formula	symmetry	case	functional	result
Nb₅Se₄	I4/m, #87	Ti on the Nb site (Ti_Nb) (7-fold site), 1 in 15	WC	average DOS within approximately ±0.4 eV of the Fermi level 0.559 states/eV per atom
Ga₃AlN₃P	Pm, #6	neutral N self-interstitial (Nᵢ), 32-atom cell, from the pure elements	MACE-MPA-0 (machine-learned potential)	defect formation enthalpy ΔHf 1.4 eV
CoNi	C2/m	(001) surface, 3.8 Å film	DFT-PBEsol	surface energy σ 2.6 J/m²
In₂SiS₃	P1̄, #2	two-dimensional crystal, 1 layer	HISS	VBM depth below vacuum 5.7 eV
La₂PtPd	-	(112̄0) slab, about 8 Å thick ({110} on the underlying cubic axes), with Gd for the outermost La	DFT-PBEsol	magnetic moment 1.8 μB per atom
HgZn2S2Se	R3m	(11-20) surface, 9.8 Å film	DFT (r2SCAN)	VBM depth below vacuum 5.7 eV
Hf₄Co₇Ge₆	Im3̄m, #229	-	r2SCAN+SOC	average DOS within approximately ±0.4 eV of the Fermi level 0.485 states/eV per atom
Sr₂SiS₄	Ama2, #40	neutral interstitial Li atom (Liᵢ), 28-atom cell	MS-PBEl	total spin magnetic moment of the cell 1 μ_B; largest atomic spin magnetic moment 0.067 μ_B
HfTiSi	-	(101) slab, about 10 Å thick (on the ordered crystal's own axes)	DFT-PBEsol	a-axis lattice constant 3.724 Å; lattice constant b 8.140 Å; nearest-neighbor distance averaged over all atoms 2.632 Å; vertical distance between the top and bottom atoms 8.563 Å
Ta₂MoCo₉	P3̄m1, #164	(0001) slab, 12.4 Å film	hybrid DFT (HSE06)	WF 5.0 eV
AgBS₂	-	(100) slab, about 13 Å thick (on the ordered crystal's own axes)	DFT (LDA)	electron affinity χ 4.4 eV
Sr₃In₂As₄	C2/m, #12	(010) slab, 8.7 Å film	hybrid DFT (HSE06)	theoretical energy band gap 1.1 eV